Computed values

formula; system; method; remark; ¹⁷O NMR quadrupolar coupling parameter C_Q [MHz]
a-InGaZnO₄ at a low density of 4.75 g/cm³; "O atom (bonded to 2 Ga and 1 Zn; 2.88 Å from the defect) at interstitial H (charge -1; as a hydroxyl; nearest metals Zn at 2.5 Å, In at 2.9 Å, Ga at 3.3 Å, Ga at 3.4 Å and Zn at 3.6 Å)"; LAK on r2SCAN geometries; "such values missed their lab check; a learned potential made the glass; it may ionize in a larger cell; metals trap two of the electrons, and in HSE06 such forms are almost never as stable as charge +1"; 5.23